DFT results

Within ωB97X-D3(BJ), the entrance-channel complex of the gas-phase Nb(OH)₂F₃ + H₂O → Nb(OH)₃F₂ + HF protolysis (singlet state) is found to have a Nb-F distance (bond that the reaction breaks) of 1.89 Å, a Nb-F Mayer bond order (bond that the reaction breaks) of 0.87, a H-O distance (bond that the reaction breaks) of 0.97 Å, a H-O Mayer bond order (bond that the reaction breaks) of 0.95, a Nb-O distance (bond that the reaction forms) of 2.35 Å and a Nb-O Mayer bond order (bond that the reaction forms) of 0.33.